compound  space group  functional  remark  result
Cu4CoSi2S7  C2  r2SCAN  not the ground state  average distance d_avg from Si to the 4 nearest atoms 2.160 angstrom
RhNiSi3Ge  #6  r2SCAN  -  average distance d_avg from Si to the 4 nearest atoms 2.407 angstrom; average distance d_avg from Ge to the 4 nearest atoms 2.458 angstrom